Crystal	Functional	Remark	Result
amorphous HfSiO$_{4}$/largely disordered HfPt interface, with 7 interfacial O atoms per nm²	r2SCAN with HSE06 band edges	a learned potential made the glass; doubtful	E$_{F}$ − E$_{v}$ at the interface 4.401 eV
Pnma SrCO3(100) on R-3c Cr2O3(0001)	r2SCAN+rVV10 with HSE06 band edges	-	valence band lineup (SrCO$_{3}$ measured from Cr$_{2}$O$_{3}$) -1.20 eV; conduction band lineup (SrCO$_{3}$ measured from Cr$_{2}$O$_{3}$) 0.65 eV
cubic ZnS(110) on top of tetragonal Ga$_{2}$AsP(100) [zincblende (110)], lattice match 3	r2SCAN+rVV10 with HSE06 band edges	this method missed its lab check	valence band lineup (ZnS measured from Ga$_{2}$AsP) -1.47 eV; conduction band lineup (ZnS measured from Ga$_{2}$AsP) 0.17 eV
interface of LaAl$_{0.75}$Y$_{0.25}$O$_{3}$ with KNbO$_{3}$, pseudomorphic on SrTiO$_{3}$(001)	a dielectric-dependent hybrid + SOC	-	valence band lineup (LaAl$_{0.75}$Y$_{0.25}$O$_{3}$ measured from KNbO$_{3}$) -0.008 eV; calculated bandgap of LaAl$_{0.75}$Y$_{0.25}$O$_{3}$ 6.404 eV; calculated bandgap of KNbO$_{3}$ 2.983 eV